| Compound | Space group | System | Functional | Remark | Result |
|---|---|---|---|---|---|
| CsIF | I4/mmm | - | r2SCAN | - | cell length a 4.396 Å; c lattice constant 21.40 Å; density 4.478 g/cc; mean distance to the closest neighbouring atom 2.721 Å; shortest interatomic distance d_min 2.625 Å |
| PdPtNi₂Ge₂ | P2₁/m, no. 11 | - | PBEsol | - | ΔEf -0.47 eV/atom |
| SrTiPt₂Al | I4̄m2, no. 119 | neutral aluminum-on-titanium antisite defect (AlTi), 25-atom cell, μi = μi(pure element) | r2SCAN | - | ΔEf -0.62 eV |
| NbRu₄CuAl₄ | Amm2, no. 38 | neutral ruthenium-on-aluminum antisite defect (RuAl) (next to 6 Al, 2 Cu and 6 Ru), cell size N_atoms = 40 | HSEsol | - | DOS near EF (about ±0.4 eV) 0.227 states/eV per atom |
| Ta4NbC4 | I4/m | (001) surface, 8.9 Å film | LDA | doubtful: it includes the strain energy of another functional's geometry | surface energy γ 2.41 J/m2 |
| Sc2Rh4Pt2B | I4/mmm | neutral Rh-on-Pt antisite, 36-atom cell, from the pure elements | HSE06 | doubtful: it includes the strain energy of another functional's geometry | ΔEf 0.48 eV |
| NbSe2 | P63/mmc | As substituting for Nb (site 1 of 2), 1 in 12 | rev-vdW-DF2 | doubtful: it includes the strain energy of another functional's geometry | energy of substitution 3.21 eV |
| HfTi₃Al₂ | P3̄m1, no. 164 | tantalum substituting for hafnium (TaHf), on 1 of 6 sublattice sites | N12 | - | DOS near EF (about ±0.4 eV) 1.017 states/eV per atom |
| V₂MoO₆ | P4₂/mnm, no. 136 | (100) facet, 4.7-Å-thick slab | HSE06 | - | calculated band gap 0.61 eV |
| GeSi₄O₁₀ | Cm, no. 8 | nitrogen substituting for oxygen (NO) (site 3 of 7), on 1 of 20 sublattice sites | SevenNet-0+D3(BJ) (machine-learned potential) | - | energy of substitution 5.27 eV |
| Ba₃CrO₅ | I4/mcm, no. 140 | neutral barium vacancy (VBa) (8-fold site), cell size N_atoms = 36 | r2SCAN | - | total spin magnetic moment of the cell 6 μ_B; maximum local spin moment 1.372 μ_B |
| In₂GaP₃ | Cm, no. 8 | - | PBEsol | - | shear modulus (VRH average) 36.32 GPa; Young's modulus (Voigt–Reuss–Hill average) 93.09 GPa; νH 0.282; estimated Vickers hardness (empirical correlation) 5.484 GPa |